DFT results

## delafossite copper indium oxide
DFT (r2SCAN) results
remark: doubtful
hole mass (harmonic mean over directions): 3.197 m_e

## MgSrO4 in C2, #5
DFT-PBEsol results
hole mass (harmonic mean over directions): 1.776 m_e

## BaSrOTe in Pma2, 2 + 2 superlattice
SCAN results
hole mass (harmonic mean over directions): 0.742 m_e

## Zn2YLaAs2O2 in P4mm, #99, m/n superlattice, m = 1, n = 1
WC+SOC results
hole mass (harmonic mean over directions): 0.285 m_e